compound & space group & system & theory & result \\
\hline
cubic diamond (carbon) & - & complex formed by a C self-interstitial and an Al substitutional, charge 0, spin 1/2, about C1 symmetry, nucleus: C with 4 C at 1.50 to 1.56 Å, 2.18 Å from the atom with the most spin & PBEsol on HSE06 geometries & ¹³C Fermi contact term a 43.3 MHz; ¹³C anisotropic hyperfine parameter b (A∥ = a + 2b) 4.01 MHz; Voronoi spin population of the atom 0.035 electrons \\
4H-silicon carbide & P63mc, #186 & substitutional Cd impurity at the Si site, 4H polytype, charge +1, spin 3/2, on the hexagonal site of Si, about C3v symmetry, nucleus: C with 3 Si at 1.86 Å and 1 Cd at 2.18 Å, with the most spin, mean of 4 alike & HSE06 hybrid DFT & ¹³C Fermi contact term a 11.4 MHz; ¹³C anisotropic hyperfine parameter b (A∥ = a + 2b) 13.5 MHz; Voronoi spin population of the atom 0.457 electrons; integrated s spin density inside the atomic PAW sphere 0.013 electrons; PAW-sphere p spin population of the atom 0.248 electrons \\